r2SCAN predicts that the (112̄0) facet of Y-Pd-Cu-Zn compound Y₄PdCu₂Zn in R3̄m, no. 166 (4.9 Å film) has an average DOS within approximately ±0.2 eV of the Fermi level of 0.962 states/eV per atom.

r2SCAN gives the (11-20) surface of Ta4C2N in R-3m (6.2 Å film) an average DOS within approximately ±0.2 eV of the Fermi level of 0.594 states/eV per atom.